Calculated properties

Task: estimate the DFT (PBEsol) result for a (110)-oriented surface of zincblende GaAs (F-43m) (slab thickness = 22.0 Å).
Answer: surface energy γ 0.69 J/m^2
When it is measured, the surface energy is 0.86 J/m² (zinc-blende, (110) face).

Task: estimate the DFT (PBEsol) result for a (11-20)-oriented surface of Fe2AsI (P-6m2) (slab thickness = 5.6 Å).
Answer: surface energy γ 0.52 J/m^2